## gas-phase ligand exchange Ti(N(CH3)2)4 + BH3 → TiH(N(CH3)2)3 + BH2N(CH3)2
ωB97M-V//ωB97X-D3(BJ) results
remark: not checked against measurements
enthalpy of the singlet transition state for step 2 of 2 relative to the separated reactants at 298 K: -81.0 kJ mol⁻¹

## gas-phase reaction HfCp2Cl2 + HOSiH2OSiH2OH → Hf(OSiH2OSiH2OH)CpCl2 + CpH, path: direct proton transfer from the second OH; second reactant: a molecular model of a pair of neighbouring silanols; surface modeled: silica
r²SCAN-D4//ωB97X-D3(BJ) results
remark: not checked against measurements; part of the path wasn't followed, so the barrier may be higher; a far lower saddle may exist
enthalpy of the singlet transition state for step 1 of 2 relative to the separated reactants at 298 K: 12.0 kJ mol⁻¹

## reaction PtCl2(CO)2(g) + SiH4(g) → Pt(SiH3)Cl(CO)2(g) + HCl(g)
CCSD(T)//ωB97X-D3(BJ) results
remark: not checked against measurements; its basis overbinds saddles with such heavy atoms, so the barrier is probably too low
enthalpy of the singlet transition state for step 1 of 2 relative to the separated reactants at 298 K: 106.4 kJ mol⁻¹

## gas-phase reaction MoO2Br2 + N2H4 → MoO2(NH2NH)Br + HBr
CCSD(T)//ωB97X-D3(BJ) results
remark: the same calculation in ωB97M-V missed its lab check on activation energies; its basis overbinds saddles with such heavy atoms, so the barrier is probably too low
enthalpy of the singlet transition state for step 2 of 2 relative to the separated reactants at 298 K: 2.6 kJ mol⁻¹

## gas-phase silylation WH2Cp2 + SiH4 → WH2(SiH3)Cp + CpH
ωB97M-V//ωB97X-D3(BJ) results
remark: not checked against measurements; strong spin-orbit coupling is left out
enthalpy of the singlet transition state for step 1 of 2 relative to the separated reactants at 298 K: 184.8 kJ mol⁻¹

## gas-phase reaction Hf(CH3O)3Cp + Si(NH2)4 → Hf(CH3O)2(NH2)Cp + Si(NH2)3(OCH3), second reactant: a molecular model of an amino group; surface modeled: silicon nitride
PBE0-D3(BJ)//ωB97X-D3(BJ) results
remark: not checked against measurements; another of the model's groups binds in the highest saddle, which may lie too low
enthalpy of the singlet transition state for step 1 of 2 relative to the separated reactants at 298 K: -48.3 kJ mol⁻¹

## gas-phase silylation Ir(C2H4)2Cp + SiH4 → Ir(C2H4)2(SiH3) + CpH
r²SCAN-D4//ωB97X-D3(BJ) results
remark: not checked against measurements
enthalpy of the singlet transition state for step 2 of 2 relative to the separated reactants at 298 K: 86.1 kJ mol⁻¹

## gas-phase ligand exchange Ru(Me-amd)2(CO)2 + BH3 → RuH(Me-amd)(CO)2 + BH2N(C(CH3)(NCH3))(CH3), Me-amd: N,N'-dimethylacetamidinate
PW6B95-D3(BJ)//ωB97X-D3(BJ) results
remark: not checked against measurements
enthalpy of the singlet transition state for step 2 of 2 relative to the separated reactants at 298 K: -71.2 kJ mol⁻¹

## homogeneous gas reaction in which Rh(CH2CHCH2)(CO)2 and Al(CH3)3 swap ligands to yield Rh(CH3)(CO)2 and Al(CH2CHCH2)(CH3)2
PBE0-D3(BJ)//ωB97X-D3(BJ) results
remark: not checked against measurements
enthalpy of the singlet transition state for step 1 of 2 relative to the separated reactants at 298 K: 20.4 kJ mol⁻¹

## gas-phase metathesis Ni(C3H5)(C5H5) + AlH3 → NiH(C5H5) + AlH2(CH2CHCH2)
PBE0-D3(BJ)//ωB97X-D3(BJ) results
remark: not checked against measurements; spin-contaminated
enthalpy of the singlet transition state for step 1 of 2 relative to the separated reactants at 298 K: -15.5 kJ mol⁻¹

## gas-phase ligand exchange Mo(CH2CHCH2)Cp(CO)2 + AlH3 → MoH(CH2CHCH2)(CO)2 + AlH2Cp
PW6B95-D3(BJ)//ωB97X-D3(BJ) results
remark: not checked against measurements
enthalpy of the singlet transition state for step 1 of 2 relative to the separated reactants at 298 K: 41.5 kJ mol⁻¹

## reaction SiH3N(CH3)2(g) + SiHCl3(g) → SiH3SiCl3(g) + HN(CH3)2(g)
CCSD(T)//ωB97X-D3(BJ) results
remark: not checked against measurements; DFT didn't confirm the whole path
enthalpy of the singlet transition state for step 1 of 2 relative to the separated reactants at 298 K: 123.4 kJ mol⁻¹